[RPBE] ordinary near-interfacial Si-Si bond in atomistic model 3 of SiO₂ on a Si(001) substrate, 1.6 Å into the Si from interface 1, total charge 0, reaction: Si-Si + HCl → Si-Cl + H-Si (remark: one path at one site in one model; not checked against measurements): formation energy of the initial state from the neutral site and gas-phase HCl = 1.28 eV, energy of the final state with respect to the neutral site plus free HCl = 1.88 eV